Calculated properties

At the ωB97M-V//ωB97X-D3(BJ) level, the dipolar dissociation (DD) channel e⁻ + OsOF₄ → [OsF₄]⁻ + O⁺ + e⁻ (gas phase) (remark: not checked against measurements; far from the other functionals) shows an Eth (thermochemical, 0 K) of 14.26 eV.